Calculated properties

ordered AlP₀.₅As₀.₅ (space group R3m) (on the lattice of Ga2PAs) was studied in HSE06+D3(BJ), where its theoretical band gap equals 2.0 eV.
Within GGA-PBE, MgSnN₂ (magnesium tin nitride) (space group R3m) (+2% uniaxial strain along [0001]) is found to have a softest optical mode frequency at q = 0 (negative if unstable) of 122.0 1/cm.
HfTi2SiO8 (space group Pmmm) (at 2.5 GPa) was studied in GGA-PBEsol, where its harmonic mean of the directional hole effective masses equals 2.254 m0.
Within GGA-PBE, ScCoP (space group Pnma) is found to have a ΔEf of -1.2 eV/atom.
Li2Sr6SbAsO12 (space group R-3) (+1.6% biaxial strain in the (11-20) plane, other dimensions held) was studied in GGA-PBEsol, where its strain energy per atom equals 4.801 meV per atom and its direction-averaged in-plane stress σip (positive for tension) equals 3.448 GPa.
Within revPBE, LaB6 (space group Pm-3m) (on the lattice of EuB6) is found to have a density of states within about 0.2 eV of the Fermi energy of 0.130 states/eV per atom.
Within r2SCAN meta-GGA, Pb₂SnTiO₆ (space group Fm3̄m) (at 6 GPa) is found to have a harmonic mean of the directional hole effective masses of 0.547 m0.
TaS2 (space group R-3m) (-1.5% biaxial strain in the (0001) plane) was studied in vdW-DF-C09, where its theoretical band gap equals 0.0 eV.
AlBNSb (space group P3m1) (at 5 GPa) was studied in PET-OMat-S (machine-learned potential), where its V/N equals 14 Å^3/atom.
Co4NiSi10 (space group R-3m) (+1.6% biaxial strain in the (10-10) plane) was studied in PET-OMAD-S (machine-learned potential), where its V/N equals 13 Å^3/atom.
TiO₂ (titania) (space group P4₂/nmc) was studied in GLLB-SC (remark: doubtful), where its harmonic mean of the directional hole effective masses equals 1.607 m0. In the lab, TiO2 (anatase, I41/amd) shows a hole mass of 0.8 m_e.
Within vdW-DF2, SrCaTi₂O₆ (space group I4̄2m) (+1.5% shear strain between [100] and [001]) (remark: doubtful) is found to have a harmonic mean of the directional hole effective masses of 2.296 m0.